Simulation summary

LAK on r2SCAN geometries predicts that an O atom (bonded to 4 In; 3.78 Å from the defect) at an O vacancy with one H 2.9 Å away (charge -1; as H on metal; the missing O was bonded to 2 In, 1 Ga and 1 Zn; the metals nearest to the vacant site are In at 1.4 Å, Ga at 1.7 Å, In at 2.5 Å, Zn at 2.5 Å and In at 3.6 Å) in amorphous indium gallium zinc oxide with an atomic ratio of In:Ga:Zn = 3:1:1 (remark: such values missed their lab check; a learned potential made the glass; metals trap two of the electrons, and in HSE06 such forms are almost never as stable as charge +1) has a ¹⁷O C_Q of 2.05 MHz. DD-r2SCAN gives interstitial Si in diamond cubic Si (Fd-3m) (net spin 0 μB at charge 0 and 1 μB at charge -1) (remark: such values missed their lab check) an E_opt (vertical), electron photoionization to the conduction band from charge -1 of 0.17 eV, a photon energy of vertical emission on hole capture at charge -1, if radiative of 0.98 eV and a vertical optical transition energy for hole ionization at q = 0 of 1.10 eV. detailed balance with unit sticking on optB88-vdW//rev-vdW-DF2 predicts that SiBr3N(CH3)2 adsorbed on Si-terminated HfSi(210) (axes b < c < a) (remark: the same calculation in rev-vdW-DF2 missed its lab check on binding energies) has a log₁₀ of the desorption rate coefficient in s⁻¹ at 200 °C of 5.4, a log₁₀ of the desorption rate coefficient in s⁻¹ at 300 °C of 7.5 and a log₁₀ of the desorption rate coefficient in s⁻¹ at 400 °C of 9.0. PBE0-D3(BJ)//ωB97X-D3(BJ) predicts that the gas-phase dissociative electron attachment e⁻ + LaPhCl2 → LaPhCl + Cl⁻ (remark: not checked against measurements) has a thermochemical reaction threshold ΔE(0 K) of 1.76 eV. hybrid DFT (HSE06) gives an Al atom (bonded to 5 O at 1.80 to 1.99 Å; 3.2 Å from the defect's centre; 0.1 Å into the amorphous InGa3Zn2O8 from the interface) at an O vacancy with added S (charge +2; 1.4 Å into the amorphous InGa3Zn2O8 from the interface) in a stack of amorphous Al₂O₃/amorphous InGa₃Zn₂O₈ heterostructure (remark: one small model of the interface; includes a wider rearrangement of the stack; an unsure alignment; atoms move off their sites) a net charge on Al from ground-state IAO population analysis of 1.24 e. a collision-limit estimate on r2SCAN-D4//PBE0-D3(BJ) gives the gas-phase reaction Os(CO)5 → Os(CO)4 + CO (remark: not checked against measurements) a log10 k∞ (s⁻¹), upper bound, 200 °C of -0.9, a log10 k∞ (s⁻¹), upper bound, 300 °C of 2.4 and a log10 k∞ (s⁻¹), upper bound, 400 °C of 4.8. DD-r2SCAN predicts that a defect pair of a H interstitial defect and Mg substituting for Si (Hᵢ–Mg_Si) in beta-trisilicon tetranitride (P6₃/m, hexagonal) (M_tot = 1 μ_B at q = 0, M_tot = 0 μ_B at q = -1, metastable state at q = 0) has a ΔQ (0/-1) of 1.11 amu^½ Å and a largest atom displacement on changing charge state, 0/-1 of 0.10 Å. DFT (r2SCAN) predicts that Al substituting for Ge (Al_Ge) in hexagonal germanium(IV) oxide (M_tot = 2 μ_B at q = +1, M_tot = 1 μ_B at q = 0, metastable state at q = +1) (remark: one charge would lose its carrier to a band; from an extrapolated curve; such values missed their lab check) has a structural relaxation energy of the q = +1 state from the atomic positions of the q = 0 state of 0.39 eV and an electron–phonon coupling strength (Huang–Rhys factor) in charge state +1, from the geometry of charge state 0 of 8.6. rev-vdW-DF2 predicts that N-terminated ε-TaN(101̄1) with subsurface interstitial H (8 H* per cell, areal density 9.5 nm⁻², weakest-binding one moved to its minimum-energy site in the first 2.15 Å under the surface, other H* staying adsorbed) has a max. host atom displacement (combined effect of all H in the cell) of 0.13 Å and a total strain energy of the substrate in the simulation cell, arising from all its H atoms of 0.73 eV. ωB97M-V/C-PCM//B3LYP-D4 predicts that the cleavage of the Si–N bond by H₃PO₄ in water for the SiF₃-NHSi(CH₃)₃ cluster model of SiCN (3 additional explicit H₂O, etchant at 1 mol L⁻¹, associative reaction path) (remark: this method missed its lab check; in ωB97M-V/SMD it lies below a neighboring minimum, so is no barrier from that side) has a Gibbs free energy change at 25 °C from the separated reactants to transition state 1 (Si-O bond-forming step) of 35.3 kJ mol⁻¹ and a Gibbs free energy of the fourth transition state (H transfer) relative to the separated reactants at 25 °C of -27.7 kJ mol⁻¹. DFT (PBEsol) predicts that the band of the Zr-Cl stretch of Cl bonded to Zr (one mode per cell) at the reacting site after the step Hf-O-H* + ZrCl4 → Hf-O-ZrCl3* + HCl (earlier: HfCl4 binds at O-H and loses Cl as HCl, then H2O replaces the grafted group's Cl with OH, releasing HCl (three times)) on α-cristobalite SiO₂(101) slab bearing 4.9 single silanols (≡Si-OH) per square nanometer of surface (cell area 1.6 nm²) (remark: the product may have lower forms) has an average length of the bonds undergoing the stretching vibration of 2.422 Å. ωB97X-D3(BJ) gives the transition state of the gas-phase reaction Ru(C2H5)Cp(CO)2 + Si(OH)(OSiH3)3 → Ru(OSi(OSiH3)3)Cp(CO)2 + C2H6 (singlet path, step 1 of 2; second reactant: a molecular model of a lone silanol; surface modeled: silica) a H-C internuclear distance for the bond formed in going from reactants to products of 1.28 Å and a bond order (Mayer) of the H–C bond formed on going from reactants to products of 0.50. hybrid DFT (HSE06) gives H at an O vacancy near the interface of a Hf₀.₅Zr₀.₅O₂/SiO₂ stack on Si(001) (0.1 Å into amorphous Hf₀.₅Zr₀.₅O₂ from interface 2 = first SiO₂/Hf₀.₅Zr₀.₅O₂ boundary) (remark: one site in one model; the passivant doesn't stay bonded at the defect; includes a wider rearrangement of the stack; its depth differs with its charge; this method missed its lab check) a (+3/+1) charge transition level above the Si VBM of 0.76 eV. hybrid DFT (HSE06) gives V_O in a-In-Hf-Zn-O (In:Hf:Zn = 3:1:2) (averaged over sites, Fermi level at EC, chemical potential from ½O₂) (remark: a learned potential made the glass; not checked against measurements) a formation energy of the defect in the +2 charge state of 3.12 eV. r2SCAN+rVV10 gives one Ni adatom on the Ta(110) surface biaxially compressed by 3% (remark: not checked against measurements) a minimum activation energy for surface diffusion by hopping of 0.468 eV. transition-state theory with Eckart tunneling on PBE0-D3(BJ)//ωB97X-D3(BJ) gives AlF₃ + GeH₃ → AlF₂ + GeH₃F (abstraction, gas phase) (remark: in ωB97M-V at 300 °C it's limited by the products' separation, so only an upper bound) a log10 of the bimolecular rate constant in cm³/(molecule·s) at 100 °C (high-pressure limit) of -23.6, a log10 of the bimolecular rate constant in cm³/(molecule·s) at 200 °C (high-pressure limit) of -20.5, a log10 of the bimolecular rate constant in cm³/(molecule·s) at 300 °C (high-pressure limit) of -18.5 and a log10 of the bimolecular rate constant in cm³/(molecule·s) at 400 °C (high-pressure limit) of -17.1.